At the DFT (PBEsol) level, O6Pb2SnZr [P4mm, no. 99] (biaxially strained by +1% in the (110) plane) shows a calculated minimum direct band gap of 2.612 eV.